## 2H-aluminum nitride, native Al interstitial, net spin 1 μB at charge +2 and 0 μB at charge +1
r2SCAN results
remark: one charge is never the lowest (negative U)
mass-weighted atomic displacement between the relaxed +2 and +1 charge states: 3.72 amu^½ Å
maximum atomic displacement between charge states +2 and +1: 0.47 Å

## a Ga vacancy near the interface of pseudomorphic Al0.25Ga0.75N on GaN(0001), 4.2 Å into the GaN from interface 2, the N face, (000-1), of GaN against Al0.25Ga0.75N, at a site bonded to 4 N
r2SCAN results
remark: one site in one model; the defect moves or rebonds away from this site; a broken-symmetry spin state; the same calculation in HSE06 missed its lab check
spacing of the (q/q−1) and (q+1/q) charge transition levels, U_eff = ε(q/q−1) − ε(q+1/q), at q = +1: 0.11 eV

## acid attack by aqueous H3O⁺ on the silicon nitride model cluster SiF3-N(SiH3)2 with hydrolysis of its Si–N bond, 2 further explicit waters, etchant at 1 mol/L, associative path
PBE0-D3(BJ)/SMD//B3LYP-D4 results
remark: this method missed its lab check; the change with temperature is unreliable; ωB97M-V's Si-N barriers are far below those from measured etch rates
log10(k_Eyring/s⁻¹) per bond at 80 °C with 1 mol/L etchant: 0.6
log10(k_Eyring/s⁻¹) per bond at 160 °C with 1 mol/L etchant: 1.0

## (101) surface of α-cristobalite SiO2 with 4.9 Q³ silanols/nm², band of the bend of OH bonded to Hf and Si (mixed with the Si-O stretch of O bonded to Hf and Si; 2 modes per cell) at the reacting site after the step O-HfCl3* + MeNH2 → O-HfCl2(NHMe)* + HCl (earlier: HfCl4 binds at O-H and loses Cl as HCl), 1.6 nm² cell
PBEsol results
remark: not checked against measurements; another conformer than in r2SCAN+rVV10; the product may have lower forms; rough, from few k-points
IR intensity per cell summed over both in-plane directions: 520 km/mol

## rock salt magnesium oxide, pair made of Mg-site Ti and O-site F, in its lowest form at each charge
DD-r2SCAN results
remark: the pair may not be bound; not checked against measurements
defect relaxation volume in charge state +2 at EF = E_VBM: 5.9 Å3
defect relaxation volume in charge state +2 at EF = E_CBM: 26.7 Å3

## 6-atom Fe cluster on a free-standing MoS2 monolayer with 1/16 of the top-layer S atoms removed, unreacted with the surface
PBEsol results
remark: the same calculation in r2SCAN+rVV10 missed its lab check; the flat form isn't level
heaped or upright form energy, taken relative to the flat-lying form: -1.70 eV

## one Re atom on free-standing monolayer InSe with one Se vacancy in the upper face
r2SCAN+rVV10 results
remark: not checked against measurements; assumes that the spin changes freely; leaving the opening costs more
Eb for penetration through the sheet, from the most stable site: 3.49 eV

## gas-phase conversion of RuCl4 to Ru(SiCl3)Cl3 via silylation by Si2Cl6 with release of SiCl4
ωB97M-V//ωB97X-D3(BJ) results
remark: not checked against measurements; a ground state's spin is unsure
ΔH_rxn at 298 K: -143.7 kJ mol⁻¹
Gibbs free energy of reaction at 100 °C and 1 bar: -140.2 kJ mol⁻¹
Gibbs free energy of reaction at 200 °C and 1 bar: -139.9 kJ mol⁻¹
Gibbs free energy of reaction at 300 °C and 1 bar: -139.8 kJ mol⁻¹
Gibbs free energy of reaction at 400 °C and 1 bar: -139.7 kJ mol⁻¹

## aqueous cleavage of the Si-C bond of Si(OH)3-C2H5 (a cluster model of a low-k film, as made or after a plasma) by HF2⁻, 3 further explicit waters, etchant at 1 mol/L, associative path
DLPNO-CCSD(T)/CBS//B3LYP-D4 plus ωB97M-V/SMD solvation results
remark: this method missed its lab check
activation free energy at 25 °C (largest rise from the reactants or any earlier minimum): 162.5 kJ mol⁻¹
log10(k_Eyring/s⁻¹) per bond at 25 °C with 1 mol/L etchant: -15.7

## polar Pca2₁ ZrO2 with cation-site La and anion-site Cl fractions of 6.25% and 3.12% respectively, stress-free, one quasi-random Zr30La2O62Cl2 cell, lowest unconstrained path found for polarization reversal in 32 formula units
r2SCAN+rVV10 results
remark: the saddle is unconfirmed
average volume per cation in the transition-state structure: 34.93 Å3
calculated Eg (at the transition state): 4.09 eV

## amorphous phase of In-Ga-Zn-O with 3:2:1 cation stoichiometry, In atom (bonded to 6 O at 2.11 to 2.39 Å), defect-free, quenched sample 8
r2SCAN with semicore states results
remark: such values missed their lab check, which had only other elements; a learned potential made the glass
QCC C_Q for In-115: 274 MHz

## (2×2) phase of fcc-site O on Ir(111) at 1/4 ML coverage, F atom (bonded to Ti, and to Ir of the surface; F-Ti 1.93 Å, F-surface Ir 2.14 Å) of intact adsorbed TiF4, coverage 0.98 per nm²
RPBE ΔSCF on r2SCAN+rVV10 geometries results
remark: not checked against measurements; partly dissociated, with a bond stretched by over 18%; a bond of the surface opens
ΔBE(F 1s) vs. F bonded to Ti in TiF4(g) (adsorbate-free surface work function Φ added): -3.56 eV

## 4H-silicon carbide, pair made of N in an interstitial position and C-site S, 4H polytype, charge +1, on the C site with 4 Si at 1.88 to 1.90 Å, atom: Si with 3 C at 1.87 to 2.10 Å, 1 N at 1.90 Å and 1 S at 2.19 Å, 1.9 Å from the defect
r2SCAN ΔSCF results
remark: such values missed their lab check; the frozen core may make Si's shifts 10 to 20% too large
Si 2p BE shift referenced to the same crystallographic site in the pristine host: 0.85 eV
Si 2p XPS chemical shift vs. the mean of all silicon sites in the defect-free crystal: 0.83 eV
Si 2p initial-state CLS vs. the equivalent site in defect-free bulk: 0.94 eV
core-hole screening component of the silicon 2p XPS chemical shift vs. the same crystallographic site in the defect-free crystal: -0.09 eV

## the gas-phase abstraction Ru(cymene)(chd) + CH3 → Ru(cyclo[C(CH(CH2)(CH3))CHCHC(CH3)CHCH])(chd) + CH4, chd: 1,3-cyclohexadiene, cymene: p-cymene
ωB97X-D3(BJ) results
d(C-H) for the reacting bond of reactant 1: 1.10 Å
Mayer bond order (MBO) of the reactive C–H bond in the first reactant: 0.97
Hirshfeld partial charge on the Ru atom of the first reactant: 0.32 e
C Hirshfeld charge (reaction site, first reactant): -0.12 e

## Ge(111), with one H on each top Ge atom, etch step (*Ge)GeCl3 + H2O(g) → *GeH + GeCl3(OH)(g) (H2O breaking the last Ge-Ge back bond), 1.25 nm² cell
HSE06-D3(BJ)//r2SCAN+rVV10 results
remark: its k-points omit Γ, so the gap may be too wide
lowest unoccupied orbital energy ε_LUMO of the slab relative to E_vac (post-step, any volatile product removed): -3.05 eV

## Y-substituted rutile TiO2 (8-f.u. supercell, 2 Y_Ti, 1 oxygen vacancy), lowest arrangement found, (110) film clamped to the lattice of SnO2, space group Imm2, the ideal rutile cell's axes a ≤ b
PBEsol results
remark: not checked against measurements; for one orientation of the dopants; the film keeps a shear from its dopants' order; undoped rutile TiO2 comes out much too soft; includes local shifts around the defects
ionic contribution to the polarization based on formal charges: 11.6 μC cm⁻²

## hydroxylated m-HfO2(-111) with 2.3 terminal and 2.3 bridging OH per nm², reaction O-H* + InCp → O-In* + CpH (first ligand exchange), 1.31 nm² cell
transition-state theory on r2SCAN+rVV10 results
remark: this method missed its lab check on barriers; other bonds change too
log10(r/s⁻¹) per free site from the gas at 1 Torr and 100 °C: 4.1
log10(r/s⁻¹) per free site from the gas at 1 Torr and 200 °C: 3.6
log10(r/s⁻¹) per free site from the gas at 1 Torr and 300 °C: 3.3
log10(r/s⁻¹) per free site from the gas at 1 Torr and 400 °C: 3.2
log10(kf/s⁻¹) at 100 °C starting from the adsorbed pre-reaction complex: 4.8
log10(kf/s⁻¹) at 200 °C starting from the adsorbed pre-reaction complex: 6.7

## Langmuir–Hinshelwood reaction of Mo(acac)* with O* to Mo* + CH3C(O)2CHC(CH3)O* on the Mo(111) facet, acac: acetylacetonate
harmonic transition-state theory on optB88-vdW//rev-vdW-DF2 results
remark: the same calculation in rev-vdW-DF2 missed its lab check on barriers; the saddle is only one stage's, and another may be higher; DFT didn't follow the whole path
common logarithm of the rate constant of the forward reaction in s⁻¹ per site, at 200 °C and unit coverages: -5.1
common logarithm of the rate constant of the forward reaction in s⁻¹ per site, at 300 °C and unit coverages: -2.0
common logarithm of the rate constant of the forward reaction in s⁻¹ per site, at 400 °C and unit coverages: 0.1
log10 of the backward rate constant in site⁻¹ s⁻¹ at 300 °C and unit coverages: 4.1

## ScAl7N8 (Cm), Nb on Sc's site, an ordered alloy
r2SCAN with HSE06 band edges results
max. stable charge state q: 2 e
lowest value of q among the stable charge states: -1 e

## reaction Co(Me-amd)2* → Co(Me-amd)* + Me-amd* on Si-terminated CoSi2(111) precovered with 16.1 Si per nm², 1.49 nm² cell, Me-amd: N,N'-dimethylacetamidinate
harmonic transition-state theory on r2SCAN+rVV10//rev-vdW-DF2 results
remark: the same calculation in rev-vdW-DF2 missed its lab check on clean surfaces' barriers; the saddle has no imaginary mode on a rigid slab; may be too fast, as any rise to the separated fragments isn't counted; may be bound too weakly, as this method favours another spin
log10 kf(200 °C) in s⁻¹: 3.1
log10 kf(300 °C) in s⁻¹: 4.8
log10 kf(400 °C) in s⁻¹: 6.0
reactive sticking coefficient at 300 °C (log10): 0.0

## corundum (alumina), pair made of an Al vacancy and Al-site Zn, in its lowest form at each charge
r2SCAN results
remark: the spin is unsure; not checked against measurements
(-1/-2) CTL above the VBM: 1.17 eV
pressure coefficient of ε(-1/-2) − EV: 6 meV/GPa
shift per unit pressure of the (-1/-2) trap depth measured from the conduction band edge, EC − ET: 44 meV/GPa

## a-Ga-Zn-O (cation ratio Ga:Zn = 1:2), O atom (bonded to 3 Zn; 3.36 Å from the defect) at an O vacancy (charge +2; the missing O was bonded to 1 Ga and 3 Zn; nearest metals Ga at 2.1 Å, Zn at 2.4 Å, Zn at 2.4 Å, Zn at 2.6 Å and Zn at 3.3 Å)
LAK on r2SCAN geometries results
remark: such values missed their lab check; a learned potential made the glass; includes a lasting rearrangement of the glass
C_Q(¹⁷O): -2.49 MHz

## cubic diamond (carbon), Ge–vacancy pair, charge +1, spin 1/2, about C2h symmetry, nucleus: C with 3 C at 1.51 to 1.52 Å and 1 Ge at 2.04 Å, 2.76 Å from the atom with the most spin, mean of 4 alike
DD-PBE0 on HSE06 geometries results
¹³C Fermi contact term a: 23.2 MHz
¹³C anisotropic hyperfine parameter b (A∥ = a + 2b): 8.47 MHz
site spin magnetisation (Voronoi-cell integration): 0.070 electrons

## HfSiO4 (I41/amd), Cu on Hf's site, charge -2, spin 1/2, about C2v symmetry, nucleus: O with 1 Si at 1.63 Å and 2 Hf at 2.10 to 2.31 Å, 4.52 Å from the atom with the most spin, mean of 2 alike
HSE06 results
¹⁷O A-tensor eigenvalue of smallest magnitude: -1.12 MHz
principal component of A(¹⁷O) with the second-largest magnitude: -1.15 MHz
¹⁷O principal hyperfine coupling constant (largest in magnitude): -2.93 MHz
core contribution to the ¹⁷O Fermi contact term: 0.38 MHz